DFT results

compound, theory, electron barrier from the lower sheet into the upper [eV]
PtSSe/WTe₂ bilayer, r2SCAN+rVV10 with HSE06 band edges, -0.234